Calculated properties

* Fe3Ge2 [P-6m2], Al substitutional on Fe (Al(Fe)) (next to 6 Fe and 5 Ge), 16.7% Al-doped: LDA density of states within about 0.4 eV of the Fermi level 0.838 states/eV per atom, spin polarisation near the Fermi level -29.37 %, net spin moment of the cell 6.992 μB, largest spin moment on one atom 2.029 μB
* L10 PdPt [P4/mmm]: MACE-MPA-0 (machine-learned potential) formation energy -0.03 eV/atom
* ZrTiSi2 [Pmn21], (010) surface, 13.4 Å film: PBEsol work function 2.66 eV
* diamond cubic Si: HSE06 calculated smallest direct gap 3.342 eV [lab value: smallest direct gap = 3.4 eV (298 K, at Γ)]
* Sb5Sc3Te12, two-dimensional (2D) nanosheet: HSEsol (remark: doubtful) electron affinity 4.39 eV
* Bi2FeLaO6 [R3]: PBE largest spin moment on one atom 3.937 μB, energy of mixing from BiFeO3 and BiLaO3 in the R3c structure 50.33 meV/atom
* ordered In0.5Ga0.5Se [P-3m1], Cd substitutional on Ga (Cd(Ga)), (0001)-oriented, in-plane biaxial strain of -1.2%, 1 of 8 sites doped: PBE+D3(BJ) (remark: doubtful: the moment doesn't fit the electron count, so bands are partly filled on this k-mesh) net spin moment of the cell 0.555 μB, largest spin moment on one atom 0.029 μB
* PtPdNi2Si2Ge2 [Pm]: LDA density of states within about 0.4 eV of the Fermi level 0.269 states/eV per atom
* InSe, Pb substitutional on In (Pb(In)) in a sheet, 1 in every 18 substituted: HSE06 (remark: doubtful) net spin moment of the cell 1 μB
* N3Sc2Y [P-3m1]: PET-MAD-S 1.6 (machine-learned potential) (remark: without LO-TO splitting) highest zone-center phonon 635 cm-1
* 4H-CdI2 [P63mc], sheet, 2 layers: r2SCAN+rVV10 ionization potential 6.59 eV
* ordered GaSe0.5S0.5 [P-3m1], two-dimensional (2D) nanosheet, thickness 1 layer: HSE06@PBE calculated smallest direct gap 3.240 eV